r2SCAN on HSE06 geometries gives N on Si's site next to Pt on Si's site in diamond cubic Si (Fd-3m) (charge 0, spin 1/2, about C1 symmetry, nucleus: Si with 4 Si at 2.35 to 2.37 Å, 5.96 Å from the atom with the most spin) (remark: this charge is never the stable one) a spin-up minus spin-down electron count in the atom's Voronoi cell of 0.027 electrons.